Calculated properties

When Y3Ag3SnSe8 (R-3m, No. 166) is calculated with r²SCAN+rVV10, the imaginary dielectric function ε2 (interband only) at 3 eV is 5.9 and the imaginary dielectric function ε2 (interband only) at 5 eV is 13. When Pd2Se3 (R-3c, No. 167) is calculated with r2SCAN, the imaginary dielectric function ε2 (interband only) at 0.5 eV is 90, the imaginary dielectric function ε2 (interband only) at 0.75 eV is 58, the imaginary dielectric function ε2 (interband only) at 1 eV is 34, the imaginary dielectric function ε2 (interband only) at 1.25 eV is 24, the imaginary dielectric function ε2 (interband only) at 1.5 eV is 20 and the imaginary dielectric function ε2 (interband only) at 2 eV is 21. When Li2AgAl (F-43m, No. 216) is calculated with r2SCAN, the imaginary dielectric function ε2 (interband only) at 3 eV is 1.2 and the imaginary dielectric function ε2 (interband only) at 5 eV is 4.4. When BaRuSb2 (Cmcm, No. 63) is calculated with r²SCAN+rVV10, the imaginary dielectric function ε2 (interband only) at 0.5 eV is 42, the imaginary dielectric function ε2 (interband only) at 0.75 eV is 32, the imaginary dielectric function ε2 (interband only) at 1 eV is 22, the imaginary dielectric function ε2 (interband only) at 1.25 eV is 15, the imaginary dielectric function ε2 (interband only) at 1.5 eV is 13 and the imaginary dielectric function ε2 (interband only) at 2 eV is 12. We ran r2SCAN on MnPtAu2 (P4/mmm, No. 123) and found that its imaginary dielectric function ε2 (interband only) at 0.5 eV is 29, its imaginary dielectric function ε2 (interband only) at 0.75 eV is 45, its imaginary dielectric function ε2 (interband only) at 1 eV is 45, its imaginary dielectric function ε2 (interband only) at 1.25 eV is 43, its imaginary dielectric function ε2 (interband only) at 1.5 eV is 41 and its imaginary dielectric function ε2 (interband only) at 2 eV is 26. We ran r²SCAN+rVV10 on TaPt2Se3 (P21/m) and found that its imaginary dielectric function ε2 (interband only) at 0.5 eV is 11, its imaginary dielectric function ε2 (interband only) at 0.75 eV is 12, its imaginary dielectric function ε2 (interband only) at 1 eV is 16, its imaginary dielectric function ε2 (interband only) at 1.25 eV is 14, its imaginary dielectric function ε2 (interband only) at 1.5 eV is 9.7 and its imaginary dielectric function ε2 (interband only) at 2 eV is 10. When SrPt3Zn2 (P6/mmm) is calculated with r2SCAN, the imaginary dielectric function ε2 (interband only) at 3 eV is 8.3 and the imaginary dielectric function ε2 (interband only) at 5 eV is 4.8. We ran r2SCAN on Sc3MgIr2 (P4/mmm, No. 123) and found that its imaginary dielectric function ε2 (interband only) at 0.5 eV is 49, its imaginary dielectric function ε2 (interband only) at 0.75 eV is 35, its imaginary dielectric function ε2 (interband only) at 1 eV is 39, its imaginary dielectric function ε2 (interband only) at 1.25 eV is 42, its imaginary dielectric function ε2 (interband only) at 1.5 eV is 25 and its imaginary dielectric function ε2 (interband only) at 2 eV is 14.